DFT results

Ni7Sn3 (C2/m) by MACE-MPA-0 (machine-learned potential) => shear modulus (VRH average) 53.20 GPa, Young's modulus (Voigt–Reuss–Hill average) 142.9 GPa, ν_VRH 0.343, longitudinal wave velocity of the polycrystalline aggregate 4.859 km s⁻¹, aggregate shear-wave velocity V_S 2.376 km s⁻¹, Debye temperature (elastic) 333.6 K
C10Br8 (P21/c) by SevenNet-0+D3(BJ) (machine-learned potential) => shear modulus (VRH average) 3.90 GPa, Young's modulus (Voigt–Reuss–Hill average) 10.32 GPa, ν_VRH 0.323
Cd₂CoC₁₀N₄O₈H₁₄Cl₄ (P-1) by r2SCAN => shear modulus (VRH average) 8.09 GPa, Young's modulus (Voigt–Reuss–Hill average) 21.42 GPa, maximum local spin moment 2.672 μB, ν_VRH 0.324, longitudinal wave velocity of the polycrystalline aggregate 3.648 km s⁻¹, aggregate shear-wave velocity V_S 1.862 km s⁻¹
CoAgCu3 (R3m) by EAM (force field) => shear modulus (VRH average) 30.62 GPa, Young's modulus (Voigt–Reuss–Hill average) 84.73 GPa, elastic stiffness c11 170.3 GPa, elastic stiffness c12 96.27 GPa, elastic stiffness c13 85.34 GPa, elastic stiffness c33 224.5 GPa